a free-standing (101) film of 5 cation layers cut from tetragonal (P42/nmc) Hf0.5Zr0.5O2, indexed on a 3.6 × 3.6 × 5.2 Å cell, Hf and Zr in alternate planes, 2×1 cell, bare
functional: r2SCAN+rVV10
remark: not checked against measurements
surface stress f along the 14.32 Å cell axis (f > 0 for tension): 5.72 N/m
surface stress f_⊥ (perpendicular to the 14.32 Å cell edge, positive for tension): 4.90 N/m
magnitude of the shear component of the surface stress along the 14.32 Å axis: 0.04 N/m